Calculated properties

Formula  Space group  System  Functional  Remark  Result
hydroxylated monoclinic HfO2(-111), with 2.3 terminal OH and 2.3 bridging OH per nm²  -  reaction O-H* + O-Zr(NMe2)3* → (O)2Zr(NMe2)2* + HNMe2 (later ligand exchange; following O-H* + Zr(NMe2)4 → O-Zr(NMe2)3* + HNMe2; the grafted Zr is bonded to two O of the surface), 1.31 nm² cell  HSE06-D3(BJ)//r2SCAN+rVV10  not checked against measurements  best-site reaction energy, products separated 1.12 eV
atomic Al adsorbed on Al-terminated RuAl(100) precovered with 14.9 Al per nm²  -  1.61 nm² cell  rev-vdW-DF2  this method missed its lab check on clean surfaces; the layer is metastable; the clean surface's cell may differ in width  change in E_ads with respect to the pristine surface (positive = less strongly bound) -0.79 eV
trinickel silicide (Ni₃Si)  Pm3̄m, cubic  Li interstitial (Liᵢ)  PBEsol on r2SCAN geometries  not checked against measurements  solution energy of Li relative to bulk Li 3.62 eV
dangling bond on a Si atom back-bonded to two Si atoms and one O atom near the HfO₂/SiO₂/Si(001) interface (model 2)  -  0.5 Å into the Si from interface 1, the upper (001) face of Si against SiO2, total charge 0, reaction: Si• + H2O → Si-OH + H  LC-ωPBE + transition-state theory with a kT/h prefactor  one path at one site in one model; the released atom ends up bonded, not free; not checked against measurements  log10 of the zero-point-energy-corrected forward reaction frequency in Hz (s⁻¹) at 125 °C 8.5; log10 of the zero-point-energy-corrected forward reaction frequency in Hz (s⁻¹) at 400 °C 10.5; log10 of the ZPE-corrected reverse rate constant in s⁻¹ at 125 °C -15.4; log10 of the ZPE-corrected reverse rate constant in s⁻¹ at 400 °C -3.6
clean Rh(111) single-crystal surface  -  ordered monolayer of the thiol C6H6S (R-SH → RS* + ½ H2, R = phenyl), molecular coverage 4.6 nm⁻², 2 per periodic cell  r2SCAN+rVV10 on rev-vdW-DF2 geometries  not checked against measurements  per-molecule reaction energy ΔE_r (from the uncoated surface and gaseous reactant, ΔE_r < 0 favorable) -2.31 eV; work function of the bare surface 5.25 eV
Al-for-Ru substitution at the coincidence-site-lattice interface of RuAl(110) with O-terminated α-quartz SiO₂(0001)  -  substituting on the most compressed Ru site, antisite coverage 1 atom/1.26 nm², coincidence of 10:6 surface cells, twist angle 0°, in-plane strain in SiO₂ of 1.1% and -1%  DFT (r2SCAN)  not checked against measurements; an idealized interface, with no sites tried inside the SiO2; the partner has distorted; the host has moments that may be an artifact; the interface was relaxed in a higher electronic state  solute segregation energy, referenced to a substitutional site in bulk RuAl (negative values favour segregation) -0.32 eV
reaction Ru(cod)(CO)3* → Ru(CO)3* + cod* on Ru(0001) precovered with 7.5 O per nm²  -  1.59 nm² cell, cod: 1,5-cyclooctadiene  rev-vdW-DF2  this method missed its lab check on clean surfaces' barriers; a ligand is bound by another atom than usual; the barrier may be far too high, as the path may not begin at the reactant's lowest pose; only an estimate, as no saddle converged  reaction barrier measured from the adsorbed reactant 2.09 eV
gaseous Bi(NMe2)  -  name: (dimethylamido)bismuth  binary-encounter-Bethe (BEB) theory on G0W0 levels//ωB97X-D3(BJ)  this method missed its lab check; a ground state's spin is unsure  maximum total ionisation cross section by electron impact 14.2 Å²